Calculated properties

| Formula | Space group | Method | Elastic shear modulus [GPa] | Modulus of elasticity [GPa] |
|---|---|---|---|---|
| Cs12Ag5BiCuV5Te24 | F222 | r2SCAN+rVV10 | 4 | 12 |
| Ni4IrN | Cmmm | DFT-r2SCAN | 72 | 195 |
| GaSnSbO6 | Pnc2 | DFT-r2SCAN | 100 | 260 |
| SrRhAl2 | Cmcm | DFT-r2SCAN | 36 | 90 |